Ti3Mn8Al in P3m1, neutral v_{Ti} center (next to 1 Al, 12 Mn and 3 Ti), 36-atom cell, from the pure elements; DFT (PBEsol); ΔE_f 4.46 eV
SnSTe in C2, neutral S vacancy (site 2 of 2), 24-atom cell, from the pure elements; DFT (PBEsol); ΔE_f 0.73 eV
ordered In0.375Ga0.625Sb in P3m1, neutral v_{Sb} center (site 8 of 8), 48-atom cell, from the pure elements; r²SCAN+D4 (remark: doubtful); ΔE_f 2.05 eV
TiRh5Zn2 in I4/mmm, neutral v_{Rh} center (next to 8 Rh and 4 Ti), 32-atom cell, from the pure elements; SOGGA (remark: doubtful: it includes the strain energy of another functional's geometry); ΔE_f 3.28 eV
Mg2Rh in I4/mmm, neutral v_{Rh} center, 27-atom cell, Mg-rich; TPSS (remark: doubtful: it includes the strain energy of another functional's geometry); ΔE_f 0.57 eV
Ti3Se5 in P-1, neutral v_{Ti} center (site 3 of 4), 32-atom cell, Ti-rich; r2SCAN meta-GGA; ΔE_f 3.49 eV
ordered Hf0.5Zr0.5SnO4 in Pm, neutral Zr_{Sn} center (site 1 of 2), 24-atom cell, from the pure elements; SevenNet-0 (machine-learned potential); ΔE_f -5.38 eV
TaVRh6 in P4/mmm, neutral vanadium-on-Ta antisite defect, 32-atom cell, from the pure elements; HSE06 hybrid DFT (remark: doubtful: it includes the strain energy of another functional's geometry); ΔE_f 1.31 eV